Formula	Space group	Case	Functional	Remark	Conduction band minimum below the vacuum level [eV]
CsLaO₈S₂	P2₁/c	(102̄) facet, O-terminated, with O, O and SO beneath, from the bulk band edges	hybrid DFT (HSE06)	-	1.05
O₁₀P₂Sn₅	P1̄	(110) facet, O-terminated, with Sn beneath, from the bulk band edges	DFT (r2SCAN)	-	2.63
Cu₃SeTe₃V	R3m	(0001) facet, terminated by 3 Cu, with Se beneath, from the bulk band edges	DFT (r2SCAN)	-	4.77
C₁₄H₁₄CuN₄O₈	P1̄	(100) facet, terminated by H (out of OH), with half a plane of H, half a plane of C, C, half a plane of H, half a plane of H, N, N, half a plane of C, C, C, half a plane of H, H, O (out of OH) and CO beneath, from the bulk band edges	hybrid DFT (HSE06)	-	0.70
C10H8ClMnN3O2	P-1	(100) surface, ending in 2 H over H, from the bulk band edges	hybrid DFT (HSE06)	-	2.18
BaTe2	Pnma	(001) surface, ending in Te over Ba, from the bulk band edges	hybrid DFT (HSE06)	-	3.19
B₂Ba₂MgS₆	C2/m	(001) facet, Ba-terminated, with 2 S beneath, from the bulk band edges	hybrid DFT (HSE06)	-	2.40
Ca₃SrTe₄	Cmmm	(221) facet, SrCaTe₂-terminated, with Ca₂Te₂ beneath, from the bulk band edges	hybrid DFT (HSE06)	-	2.51
Zn2SiO4	I-42m	(100) surface, ending in 2 O over Zn2Si, from the bulk band edges	hybrid DFT (HSE06)	-	4.98
BaSm2S4	Pnma	(100) surface, ending in Ba over S, from the bulk band edges	hybrid DFT (HSE06)	4f levels left out	2.30
C₁₀H₁₈N₂O₇	Pc	(010) facet, terminated by half a plane of H, with HO (out of CHO), H (out of CH), CH, CH (out of CH₂), C (out of CH₃), H, O, C (out of CON), ON (out of CON), 3 H (out of CH₃), H (out of CH₂), C (out of CH), C (out of CHO), H, half a plane of H and H beneath, from the bulk band edges	r²SCAN+rVV10	-	1.42
Sb8Se9S3	P-1	(01-1) surface, ending in 2 Se over 2 Se, from the bulk band edges	hybrid DFT (HSE06)	-	4.51
CuInS₄Si	I4̄	(100) facet, terminated by half a plane of S, with S beneath, from the bulk band edges	hybrid DFT (HSE06)	-	4.45
Na₂O₈P₂V	P2₁/c	(010) facet, Na-terminated, with O and O beneath, from the bulk band edges	hybrid DFT (HSE06)	-	2.47
K₃NpO₄(OH)₂·2H₂O	P2₁/c	(010) facet, H-terminated, with KO beneath, from the bulk band edges	hybrid DFT (HSE06)	-	2.30
2H-BaNiO₃	-	(112̄0) facet, O-terminated, with BaNiO beneath, from the bulk band edges	hybrid DFT (HSE06)	-	3.75
MgTiIrAl	F-43m	(110) surface, ending in MgTiIrAl over MgTiIrAl, from the bulk band edges	hybrid DFT (HSE06)	-	2.62
Ca3As4	Fdd2	(101) surface, ending in As over As and Ca, from the bulk band edges	r²SCAN+rVV10	-	3.63
tetragonal CaO₃Ti	-	(001) facet, TiO₂-terminated, with CaO beneath, from the bulk band edges	hybrid DFT (HSE06)	-	3.39
FLaSe	P6₃/mmc	(101̄1) facet, terminated by half a plane of Se, with F beneath, from the bulk band edges	hybrid DFT (HSE06)	-	3.79
SrRh2(P2O7)2	P-1	(-112) surface, ending in O over half a plane of O and O, from the bulk band edges	hybrid DFT (HSE06)	-	4.35
LiTbO2	Pnma	(001) surface, ending in Li over half a plane of O, O and Tb, from the bulk band edges	DFT (r2SCAN)	4f levels left out	-0.03
CLiNaO₃	P1	(011) facet, Na-terminated, with Na and O beneath, from the bulk band edges	DFT (r2SCAN)	-	-0.45
La₂MgO₄	Cmce	(111) facet, Mg₂O₂-terminated, with O beneath, from the bulk band edges	hybrid DFT (HSE06)	-	1.30